Computed values

- monoclinic Li4(BH4)Cl3 (Cc): PBEsol volume per atom 13.9 Å^3/atom
- hexagonal YbZnGa (P63/mmc): r2SCAN calculated density 8.55 g cm⁻³, decomposition energy ΔEd (compound minus competing phases) 18 meV per atom, energy of cohesion 2.65 eV/atom, density of states at the Fermi energy 0.82 per eV per atom
- cubic LaRhBi (F-43m): PBEsol logarithmic average phonon frequency ω_log 7.7 meV, clean-limit London penetration depth 96 nm, clean-limit coherence length 6 nm, superconducting gap variation over the Fermi surface 15 %, twice the first moment of the Eliashberg function α²F(ω) 156 meV²
- trigonal TlLuW2O8 (P-3m1): r2SCAN net magnetic moment μ 0.00 μ_B/atom
- BaGe2As2 (P42mc): r²SCAN, of the electrons alone, at long wavelengths refraction index 3.518, refractive index anisotropy (Δn) 0.231
- rhombohedral MgSiH6 (R-3): r2SCAN volume per atom 8.5 Å^3/atom
- trigonal K4HgC16 (P-3m1), wavelength: 633, thickness: 10: PBEsol a* 20, b* (yellowness/blueness) 55, chroma C* 59, fraction of incident solar radiation absorbed by a flat surface 50 %, visible light transmittance of a film 10 nm thick 91 %, width of the spectral range with hyperbolic behavior 0.40 eV
- trigonal diniobium carbide (P-3m1): PBEsol, fully quasi-harmonic direction-averaged CLTE (PBEsol, full QHA, T = 300 K) 4.5 ×10⁻⁶ K⁻¹ [measured: Nb2C (phase not stated): linear thermal expansion coefficient = 7 10⁻⁶/K (285 to 463 K)]